DFT results

reconstructed OH-terminated a-Al2O3 surface, recoil ejection of Al from the surface, Al knocked outward at 0° to the surface normal, starting 3.04 Å below the highest atom, 4 Al-O bonds to the substrate, 1.11 nm² supercell at 0 K
functional: r2SCAN molecular dynamics
remark: not checked against measurements; a learned potential made the glass
estimated residual outward kinetic energy of Al after escape, for a recoil energy of 21.45 eV: 1.29 eV
estimated residual outward kinetic energy of Al after escape, for a recoil energy of 23.9 eV: 3.79 eV

aluminum (110) (clean starting surface, added chlorine coverage 4.4 nm⁻²), recoil ejection of Al from the surface, Al pushed directly away from the surface along its normal, 7 Al-Al and 2 Al-Cl bonds holding it, 2.12 Å beneath the uppermost atom, 0.90 nm² cell at 0 K
functional: r2SCAN molecular dynamics
remark: not checked against measurements
estimated residual outward kinetic energy of Al after escape, for a recoil energy of 10.26 eV: 0.17 eV
estimated residual outward kinetic energy of Al after escape, for a recoil energy of 11.05 eV: 0.36 eV
estimated residual outward kinetic energy of Al after escape, for a recoil energy of 12.81 eV: 1.61 eV
estimated residual outward kinetic energy of Al after escape, for a recoil energy of 14.76 eV: 3.99 eV